Computed values

r2SCAN+rVV10 predicts that amorphous Al48Ge40Zr12 oxide (remark: a learned potential made the glass) has an average BEC of Al of 2.89 e, an average BEC of Ge of 3.47 e, an average BEC of O of -1.91 e and an average BEC of Zr of 4.72 e.

r2SCAN+rVV10 predicts that amorphous AgAsSbSe (atomic ratio Ag:As:Sb:Se = 15:15:20:50) (remark: a learned potential made the glass) has an average BEC of Ag of 1.05 e, an average BEC of As of 1.17 e, an average BEC of Sb of 3.25 e and an average BEC of Se of -1.97 e.

r2SCAN+rVV10 predicts that amorphous Hf–Al–O (31.4 at.% Hf, 2.4 at.% Al and 66.3 at.% O) (remark: a learned potential made the glass) has an average BEC of Al of 3.22 e, an average BEC of Hf of 4.98 e and an average BEC of O of -2.47 e.

r2SCAN+rVV10 gives amorphous Si–Ca–B–Y–O–N (21.3 at.% Si, 11.5 at.% Ca, 6 at.% B, 3.8 at.% Y, 35.1 at.% O and 22.4 at.% N) (remark: a learned potential made the glass) an average BEC of B of 1.85 e, an average BEC of Ca of 2.41 e, an average BEC of N of -2.23 e, an average BEC of O of -1.95 e, an average BEC of Si of 3.11 e and an average BEC of Y of 3.63 e.

r2SCAN+rVV10 predicts that amorphous As36Ge28S36 (remark: a learned potential made the glass) has an average BEC of As of 0.09 e, an average BEC of Ge of 2.22 e and an average BEC of S of -1.79 e.

r2SCAN+rVV10 gives amorphous Hf–Si–O–N (25.6 at.% Hf, 9 at.% Si, 58.3 at.% O and 7.2 at.% N) (remark: a learned potential made the glass) an average BEC of Hf of 4.83 e, an average BEC of N of -2.73 e, an average BEC of O of -2.30 e and an average BEC of Si of 3.44 e.

r2SCAN+rVV10 gives amorphous In–Zn–Ga–Sn–O (17 at.% In, 17 at.% Zn, 4.3 at.% Ga, 4.3 at.% Sn and 57.4 at.% O) (remark: a learned potential made the glass) an average BEC of Ga of 2.89 e, an average BEC of In of 3.25 e, an average BEC of O of -2.10 e, an average BEC of Sn of 3.96 e and an average BEC of Zn of 2.16 e.

r2SCAN+rVV10 predicts that amorphous Si–Al–Zr–O–N (27.5 at.% Si, 8.6 at.% Al, 3.1 at.% Zr, 34 at.% O and 26.7 at.% N) (remark: a learned potential made the glass) has an average BEC of Al of 2.81 e, an average BEC of N of -2.29 e, an average BEC of O of -1.97 e, an average BEC of Si of 3.26 e and an average BEC of Zr of 4.51 e.

r2SCAN+rVV10 predicts that amorphous GeTeSeS (atomic ratio Ge:Te:Se:S = 14:16:23:47) (remark: a learned potential made the glass) has an average BEC of Ge of 2.58 e, an average BEC of S of -0.93 e, an average BEC of Se of -0.45 e and an average BEC of Te of 1.10 e.

r2SCAN+rVV10 predicts that amorphous Ta–Ga–O (20.1 at.% Ta, 11.8 at.% Ga and 68.1 at.% O) (remark: a learned potential made the glass) has an average BEC of Ga of 3.28 e, an average BEC of O of -2.25 e and an average BEC of Ta of 5.67 e.

r2SCAN+rVV10 predicts that amorphous Si67B19Al8Ca6 oxynitride with 55% N (remark: a learned potential made the glass) has an average BEC of Al of 2.74 e, an average BEC of B of 2.00 e, an average BEC of Ca of 2.46 e, an average BEC of N of -2.20 e, an average BEC of O of -1.89 e and an average BEC of Si of 3.22 e.

r2SCAN+rVV10 gives amorphous Hf–Al–Zr–O (25.9 at.% Hf, 4.1 at.% Al, 4.1 at.% Zr and 66 at.% O) (remark: a learned potential made the glass) an average BEC of Al of 3.05 e, an average BEC of Hf of 5.00 e, an average BEC of O of -2.46 e and an average BEC of Zr of 5.06 e.

r2SCAN+rVV10 gives amorphous Ga–Sn–In–O (14.7 at.% Ga, 12 at.% Sn, 10.9 at.% In and 62.4 at.% O) (remark: a learned potential made the glass) an average BEC of Ga of 3.03 e, an average BEC of In of 3.31 e, an average BEC of O of -2.06 e and an average BEC of Sn of 4.00 e.

r2SCAN+rVV10 gives amorphous Ga–Sn–Zn–O (14 at.% Ga, 13.2 at.% Sn, 12.8 at.% Zn and 60.1 at.% O) (remark: a learned potential made the glass) an average BEC of Ga of 2.97 e, an average BEC of O of -2.03 e, an average BEC of Sn of 3.95 e and an average BEC of Zn of 2.19 e.

r2SCAN+rVV10 gives amorphous Zn–Ga–Ge–O (29.3 at.% Zn, 7.5 at.% Ga, 7.5 at.% Ge and 55.7 at.% O) (remark: a learned potential made the glass) an average BEC of Ga of 2.92 e, an average BEC of Ge of 3.34 e, an average BEC of O of -1.96 e and an average BEC of Zn of 2.12 e.

r2SCAN+rVV10 predicts that amorphous Al–Y–O (21.2 at.% Al, 18.8 at.% Y and 60 at.% O) (remark: a learned potential made the glass) has an average BEC of Al of 2.71 e, an average BEC of O of -2.09 e and an average BEC of Y of 3.63 e.

r2SCAN+rVV10 gives amorphous Ta–Ti–O (22.2 at.% Ta, 7.4 at.% Ti and 70.4 at.% O) (remark: a learned potential made the glass) an average BEC of O of -2.58 e, an average BEC of Ta of 6.36 e and an average BEC of Ti of 5.29 e.

r2SCAN+rVV10 gives amorphous Zn–Al–Sn–O (34.1 at.% Zn, 8.3 at.% Al, 3.7 at.% Sn and 53.9 at.% O) (remark: a learned potential made the glass) an average BEC of Al of 2.65 e, an average BEC of O of -1.98 e, an average BEC of Sn of 3.83 e and an average BEC of Zn of 2.07 e.